| Crystal | Space group | Case | Method | Remark | Formation energy [eV per atom] |
|---|---|---|---|---|---|
| HfMoSi | P-62m | - | DFT-PBEsol | - | -0.68 |
| ordered LiGaSe0.5Te1.5 | No. 5 | - | AM05 | - | -0.66 |
| AsMo2S2 | No. 11 | - | SevenNet-l3i5 (machine-learned potential) | - | -0.61 |
| HfScTi4Zr2 | No. 38 | - | MACE-MPA-0 (machine-learned potential) | - | 0.05 |
| V2CuGa | P21/m | - | DFT (LDA) | doubtful: it includes the strain energy of another functional's geometry | -0.10 |
| ordered W0.5Mo0.5S2 | No. 7 | 2D slab, 1 monolayer | r2SCAN+D3(BJ) | - | -0.94 |
| RhSbV | No. 216 | - | SevenNet-0 (machine-learned potential) | - | -0.32 |
| Cd3Pb4Se4Te3 | No. 8 | - | DFT (r2SCAN) | - | -0.55 |